Simulation summary

SrCaGa3Al [P3m1] was studied in r2SCAN meta-GGA, where its shear modulus of elasticity equals 35 GPa and its modulus of elasticity equals 84 GPa. RbK₂AuSi₄ [P4̄m2] was studied in r2SCAN+rVV10, where its shear modulus of elasticity equals 11.9 GPa and its modulus of elasticity equals 30.5 GPa.